| crystal | system | functional | remark | result |
|---|---|---|---|---|
| bare, unpassivated (0001) surface of the α polymorph of Al₂O₃ | O atom (bonded to O and Al of the surface) of adsorbed atomic O, coverage 0.73 per nm² | r2SCAN on r2SCAN+rVV10 geometries | - | ground-state Bader charge of O -0.68 e |
| 2×1-reconstructed Si(001), otherwise H-terminated | reaction SiH2CH3* + H* → SiH2* + CH4(g) (elimination from an adsorbed fragment; the group's CH3 leaves with the other site's H) at neighbouring atoms of two dimers in one row (Si-SiH2CH3 and Si-H), 2.36 nm² cell | ωB97M-V//r2SCAN+rVV10 with a CCSD(T) cluster correction | not checked against measurements; the path's product lies well above the lowest | reaction energy including product desorption 2.79 eV; reaction energy to the adsorbed products, before desorption 2.63 eV; energy needed to release the adsorbed product into the gas phase 0.15 eV |